Crystal, Space group, Case, Functional, Remark, Result
Cd5 S4 Te1, I-4m2, "point defect V_Cd×, Wyckoff position 4e at (0, 0, 0.19), Cd-rich limit", r2SCAN+rVV10, -, change in net magnetic moment 0.0 μB
Bi3Se4, R-3m, dilute Mn solute, r2SCAN+rVV10, it replaces Bi; with a chemical potential of 0.0 eV for the replaced atom, ΔH_sol (elemental solute reference) -1.24 eV